* ScTaO4(010) with a Mg2SiO4(010) overlayer: r2SCAN+rVV10 with HSE06 band edges valence band offset of the film with respect to the substrate 0.207 eV, conduction band offset of the film with respect to the substrate 1.20 eV
* hexagonal CuAlO2(11-20) with a ZnSnF6(01-12) overlayer: r2SCAN+rVV10 with HSE06 band edges valence band offset of the film with respect to the substrate -5.27 eV, conduction band offset of the film with respect to the substrate -2.45 eV
* GdVO4(110) with a 4H SiC(10-10) overlayer: r2SCAN+rVV10 with HSE06 band edges (remark: 4f levels left out) valence band offset of the film with respect to the substrate 2.41 eV, conduction band offset of the film with respect to the substrate 1.09 eV
* Fm-3m CaF2(111) on C2/c Nb2O5(111): r2SCAN+rVV10 work of separation (WoS) 0.970 J/m^2, shortest film–substrate distance 2.11 angstrom, dipole-induced potential shift at the interface -0.579 eV
* TiN(001) on Sr-ended SrHfO3(101) (orthorhombic perovskite structure): r2SCAN+rVV10 with HSE06 band edges Φ_Bn 0.988 eV
* CdSnAs2(100) with a MgO(100) overlayer: r2SCAN+rVV10 with HSE06 band edges valence band offset of the film with respect to the substrate -1.56 eV, conduction band offset of the film with respect to the substrate 4.94 eV
* Ag(111)/WB2(0001), fit 2: r2SCAN+rVV10 work of separation (WoS) 3.56 J/m^2, shortest film–substrate distance 2.89 angstrom, work function of the film minus that of the substrate -0.563 eV
* HgCdTe2(001) [zincblende (100)] with an InSb(100) overlayer: r2SCAN+rVV10 with HSE06 band edges valence band offset of the film with respect to the substrate 0.513 eV, conduction band offset of the film with respect to the substrate 0.169 eV
* MoP(0001) contact to 4H SiC(0001)A, fit 3: r2SCAN+rVV10 with HSE06 band edges (remark: this method failed a lab check: a barrier's change between two metals on one substrate) Φ_Bn 1.63 eV, Φ_Bp 1.51 eV
* Fm-3m YN(100) on R-3m SrZrN2(10-14): r2SCAN+rVV10 work of separation (WoS) 2.25 J/m^2, shortest film–substrate distance 2.37 angstrom, dipole-induced potential shift at the interface 0.569 eV
* PbSe(100)/MnO2(100): r2SCAN+rVV10 work of separation (WoS) 0.953 J/m^2, shortest film–substrate distance 2.31 angstrom, dipole-induced potential shift at the interface -2.36 eV
* Rb2CaH4(001) with a CaCN2(01-12) overlayer: r2SCAN+rVV10 with HSE06 band edges valence band offset of the film with respect to the substrate -0.171 eV, conduction band offset of the film with respect to the substrate 0.256 eV
* Zr5Ge3(0001)/trigonal La2O3(0001): r2SCAN+rVV10 shortest film–substrate distance 2.06 angstrom, dipole-induced potential shift at the interface 1.42 eV
* In0.375Ga0.625As0.3125P0.6875/InxAl1−xP (x = 0.125) heterostructure, (001) orientation, at the in-plane lattice constant of GaAs: HSE06 with spin–orbit coupling conduction band offset of the second layer with respect to the first layer -0.227 eV, valence band offset of the first layer with respect to the second layer 0.565 eV, calculated E_g(first layer) 1.61 eV, calculated E_g(second layer) 1.95 eV
* LaGa2(0001)/AlGaN2(100) [wurtzite (11-20)]: r2SCAN+rVV10 (remark: this method failed a lab check: work of separation) work of separation (WoS) 2.46 J/m^2
* Ir(111)/FePd(101): r2SCAN+rVV10 work of separation (WoS) 4.81 J/m^2, shortest film–substrate distance 2.63 angstrom, work function of the film minus that of the substrate 0.929 eV